Q: What does BEEF-vdW give for Na2AgAuPb2Se4 (P-1)?
A: The reciprocal of the direction-averaged inverse hole effective mass is 0.588 mₑ and the excess enthalpy over a mechanical mixture of P2/c NaAuPbSe2 and P2/c NaAgPbSe2 is -2.511 meV/atom.

Q: What does DFT-r2SCAN give for a neutral Rh-on-Ti antisite in Ti6Rh7Al16 (Fm-3m) (29-atom cell)?
A: The mean outward relaxation of the nearest neighbours around the defect is 0.021 angstrom and the greatest distance moved by any host atom is 0.184 angstrom.

Q: What does DFT-PBEsol give for a neutral Ag-on-Cu antisite in AgCu4In (F-43m) (24-atom cell, from the pure elements)?
A: The formation enthalpy is 0.43 eV.

Task: estimate the DFT-PBEsol result for Sc3Zr2Co2 (C2/m, no. 12).
Answer: formation energy per atom -0.24 eV atom⁻¹

Q: What does HSE06+D3 give for an atomically thin sheet of W2S2SeTe (Cm, no. 8) (1 layer) (remark: doubtful)?
A: The E_vac − E_VBM is 5.80 eV.

Task: estimate the DFT-HSE06 result for Cu substituting for Al (site 3 of 3) in TiAl2 (Cmmm) (1 in 24).
Answer: electronic DOS in a window of about ±0.4 eV centered on the Fermi energy 0.360 states/eV per atom

Q: What does DFT-PBEsol give for the (0001) surface of Fr3As (P63/mmc) (17.0 Å film)?
A: The γ_surf is 0.14 J/m^2.

Q: What does PET-OMat-S (machine-learned potential) give for the (10-10) surface of ZrNi2Sn (P63/mmc) (11.0 Å film)?
A: The γ_surf is 1.90 J/m^2.

Task: estimate the DFT-HSE06 result for the (100) surface of Cd2Hg3Te5 (Imm2) (9.2 Å film).
Answer: theoretical electronic band gap 1.56 eV

Task: estimate the DFT-HSE06 result for Ba4ZnHgO6 (Cc, no. 9).
Answer: density 6.806 g cm⁻³, average nearest-neighbor distance 2.250 angstrom, unit-cell parameter a 6.053 angstrom, cell length b 11.61 angstrom, c-axis lattice parameter 12.68 angstrom and conventional unit cell angle β 94.03 deg

Q: What does DFT-HSE06 give for a neutral Te-site vacancy (next to 3 Hg and 1 Zn) in HgZnSeTe (Pm, no. 6) (24-atom cell, from the pure elements) (remark: doubtful: it includes the strain energy of another functional's geometry)?
A: The formation enthalpy is 1.53 eV.

Task: estimate the DFT-PBEsol result for the L21 TiFe2Ga(110) surface (8.1 Å film) (remark: doubtful).
Answer: γ_surf 2.46 J/m^2

Q: What does DFT-r2SCAN give for Hg replacing Cd in Cd2GeAs4 (Pnma, no. 62) (1 in 8)?
A: The substitution energy is 0.60 eV.

Q: What does rVV10 give for neutral antisite Se on the Te sublattice (site 3 of 3) in WMo3Se5Te3 (Pm, no. 6) (24-atom cell, from the pure elements)?
A: The formation enthalpy is -0.67 eV.

Q: What does r²SCAN+SOC give for the TiTa2Ru4Al(11-20) surface (R-3m, no. 166) (8.7 Å film) (remark: doubtful: it includes the strain energy of another functional's geometry)?
A: The γ_surf is 2.64 J/m^2.

Task: estimate the DFT (LDA) result for P replacing Te (site 1 of 2) in W3Se2Te4 (P-6m2, no. 187) (1 in 16).
Answer: theoretical largest eigenvalue gap in the neighborhood of the Fermi level 0.208 eV and theoretical energy separation between the highest filled and lowest empty states 0.000 eV

Task: estimate the DFT-PBEsol result for Mg4AgIn5 (P4/mmm, no. 123) (remark: without LO-TO splitting).
Answer: top zone-centre optical mode 202 cm^-1

Q: What does DFT-PBEsol give for a neutral Ta-site vacancy (site 3 of 5) in Ta5VC3 (P3m1, no. 156) (36-atom cell, from the pure elements)?
A: The formation enthalpy is 5.17 eV.

Q: What does PBEsol+DMFT give for the MnFe3Co(010) surface (Imm2, no. 44) (3.5 Å film)?
A: The maximum long-time d-shell magnetic moment in the paramagnetic phase is 3.477 μ_B and the largest instantaneous d-electron local moment is 3.639 μ_B.

Task: estimate the PET-OMAD-S (machine-learned potential) result for the Ti2Al3(100) surface (I4/mmm, no. 139) (4.2 Å film).
Answer: γ_surf 1.73 J/m^2

Task: estimate the DFT-HSE06 result for the (10-10) surface of Sc3Au2CuZn3 (P-62m) (18.2 Å film).
Answer: electronic DOS in a window of about ±0.2 eV centered on the Fermi energy 0.543 states/eV per atom

Q: What does TPSS give for N replacing C (next to 6 Ta) in TaNbC2 (R-3m, no. 166) (6.25% N)?
A: The electronic DOS in a window of about ±0.4 eV centered on the Fermi energy is 0.330 states/eV per atom.

Q: What does v2-sregTM give for a film with its surfaces parallel to the (001) planes of VRh (about 13 Å thick (on the ordered crystal's own axes))?
A: The electronic DOS in a window of about ±0.2 eV centered on the Fermi energy is 0.973 states/eV per atom.

Task: estimate the DFT-r2SCAN result for PdCu5 (Cmmm, no. 65).
Answer: formation energy per atom -0.07 eV atom⁻¹

Q: What does DFT-HSE06 give for Cd2TaN3 (C2/m, no. 12) (remark: doubtful: it includes the strain energy of another functional's geometry)?
A: The formation energy per atom is -0.15 eV atom⁻¹.

Task: estimate the TASK result for Zn2SnSiN4 (Pmn2_1, no. 31).
Answer: reciprocal of the direction-averaged inverse hole effective mass 1.155 mₑ

Q: What does HISS give for the YCuAs2(100) surface (I4/mmm, no. 139) (9.6 Å film)?
A: The work function Φ is 4.53 eV.

Q: What does PET-OMAD-S (machine-learned potential) give for Mg4Pd3Au (R-3m, no. 166)?
A: The formation energy per atom is -0.67 eV atom⁻¹.

Task: estimate the DFT-PBEsol result for Ba2PtAl2 (R-3m, no. 166).
Answer: electronic DOS in a window of about ±0.2 eV centered on the Fermi energy 1.072 states/eV per atom, elastic stiffness c11 88.83 GPa, elastic stiffness c12 33.91 GPa, elastic stiffness c13 3.22 GPa, elastic stiffness c33 28.71 GPa and elastic stiffness c44 -7.40 GPa

Q: What does r²SCAN+D3(BJ) give for 1T-VS2 (P-3m1)?
A: The electronic DOS in a window of about ±0.4 eV centered on the Fermi energy is 0.577 states/eV per atom, the spin polarization near the Fermi level is 67.78 % and the max. atomic spin moment m_s is 1.168 μ_B.

Task: estimate the vdW-DF-C09 result for a film with its surfaces parallel to the (10-10) planes of MgRh2 (about 13 Å thick, with Cd for the outermost Mg).
Answer: work function Φ 4.37 eV

Task: estimate the optB88-vdW result for the IrRhZnAl(110) surface (F-43m, no. 216) (8.4 Å film) (remark: doubtful).
Answer: electronic DOS in a window of about ±0.2 eV centered on the Fermi energy 0.571 states/eV per atom